First-principles data

Calculations on monoclinic TlGa5I6 (C2/m, no. 12) with r2SCAN+rVV10 yield a Vzz at the Tl nucleus of -1.69 ×10²¹ V/m² and a Tl quadrupolar asymmetry parameter ηQ of 0.19. With r2SCAN meta-GGA, we obtain for tetragonal HfFeCoB2 (I-4m2, no. 119) a DOS(EF) of 0.51 per eV per atom. With r2SCAN meta-GGA, we obtain for monoclinic Na2(SH)Br (P2_1/m, no. 11) a heat of formation of -1.21 eV per atom. Calculations on hexagonal Hf5ZnBi3 (P6_3/mcm, no. 193) with r2SCAN meta-GGA yield a number of 5d electrons per hafnium atom in filled states of 3.4, a band center ε_5d − EF of occupied Hf states of -2.21 eV, a number of 3d electrons per zinc atom in filled states of 9.9, a band center ε_3d − EF of occupied Zn states of -7.49 eV, a number of 6s electrons per bismuth atom in filled states of 1.5 and a band center ε_6s − EF of occupied Bi states of -12.20 eV.